r2SCAN+U+V predicts that NaSrVF6 (space group P212121) (element: V) has a mean r2SCAN linear-response U of 5.10 eV and an average metal–ligand intersite Hubbard V from linear response (r2SCAN) of 2.28 eV.